Simulation summary

formula	system	method	remark	result
the aqueous cleavage of the Ge-H bond of GeH(SiH3)F-H (a cluster model of SiGe) by HF2⁻	3 further explicit waters, etchant at 1 mol/L, associative path	ωB97M-V/SMD//B3LYP-D4	this method missed its lab check; ωB97M-V's barriers for Ge and SiGe are far above those from measured etch rates	effective activation Gibbs energy at 25 °C (maximum rise above the lowest preceding minimum, reactants included) 116.9 kJ/mol; log10 of the Eyring rate constant per bond (s⁻¹) at 25 °C and 1 M etchant -7.7; log_10 of the second-order transition-state theory rate constant per bond in M⁻¹ s⁻¹ (25 °C, dilute limit) -7.7
a-SiO$_2$ (4.1 OH/nm²)	reaction O-[C4H12NSi]* + HfCl4 → O-HfCl3* + [C4H12NSi]Cl at a full inhibitor layer of bis(dimethylamino)dimethylsilane (bound by SiMe2(NMe2)2 + H* → SiC4H12N* + C2H7N; 2.1 per nm²), supercell area of 1.45 nm²	rev-vdW-DF2//r2SCAN+rVV10	not checked against measurements; from a constrained structure, not a true saddle; one patch of a glass that a learned potential made; the slab has a lower form	ΔE‡ relative to the separated reactants 0.52 eV; barrier height measured from the adsorbed state 1.26 eV
the gas-phase dissociative electron attachment e⁻ + BMe2(NHtBu) → BMe2 + NHtBu⁻	-	ωB97M-V//ωB97X-D3(BJ)	not checked against measurements	thermodynamic threshold (T = 0 K) 4.83 eV
polar orthorhombic (Pca21) Hf0.5Zr0.5O2 with Y on 3.12% of the cation sites and Ta on 3.12% of the cation sites	stress-free, one quasi-random Hf15Zr15YTaO64 cell	HSE06 hybrid DFT	-	mean static k value at fixed strain 23.0; static relative permittivity ε$_r$ along the long axis a at constant strain 19.9; ε$_{22}$(0), electronic plus ionic, at fixed strain 25.0; clamped static relative permittivity along the polar axis c 24.1